Calculated properties

formula	space group	case	functional	¹⁷O A_iso [MHz]	electron–nuclear dipolar coupling constant T for ¹⁷O (A∥ = A_iso + 2T) [MHz]	quadrupolar coupling constant χ of oxygen-17 [MHz]	Voronoi spin population of the atom [electrons]
monoclinic HfO2	P21/c	Nb on Hf's site next to Si on Hf's site, charge -1, spin 1, about C1 symmetry, nucleus: O with 1 Si at 1.86 Å, 2 Hf at 2.23 to 2.36 Å and 1 Nb at 2.24 Å, 2.24 Å from the atom with the most spin	DD-PBE0 on HSE06 geometries	-1.37	1.39	-4.06	0.048